- θ-aluminium oxide (C2/m, #12), nitrogen-on-oxygen substitution (N(O)), charge +2, spin 1/2, on the O site with 3 Al at a mean 1.83 Å, about C1 symmetry, nucleus: Al with 5 O at 1.85 to 2.01 Å and 1 N at 2.08 Å, 2.08 Å from the atom with the most spin: DD-PBE0 on HSE06 geometries (remark: the isotropic part lacks core polarization) a_iso(²⁷Al) -14.7 MHz, ²⁷Al anisotropic hyperfine constant b (A∥ = a + 2b) 1.27 MHz
- AlN (aluminium nitride), nitrogen antisite on the aluminum site (N(Al)), charge -2, spin 1, about Cs symmetry, nucleus: Al with 4 N at 1.81 to 1.96 Å, 2.41 Å from the atom with the most spin: HSE06 (remark: the isotropic part lacks core polarization) a_iso(²⁷Al) -4.17 MHz, ²⁷Al anisotropic hyperfine constant b (A∥ = a + 2b) 1.66 MHz